Computed values

When O at an interstitial site in low-density amorphous InGaZnO4, ρ = 4.75 g cm⁻³ (site with a peroxide configuration at q = 0, O–Zn = 1.92 Å and O–In = 2.20 Å on one O, O–In = 2.14 and 2.31 Å on the other) is calculated with HSE06 (remark: a learned potential made the glass; not checked against measurements, and a related check on crystals missed; a single hole may be bound too weakly; one site in one model; includes a lasting rearrangement of the glass), the (0/-1) charge transition level below the CBM is 0.29 eV, the (-1/-2) charge transition level below the CBM is 1.22 eV, the acceptor ionization energy (0/-1) is 2.47 eV and the (-1/-2) charge transition level above the VBM is 1.54 eV.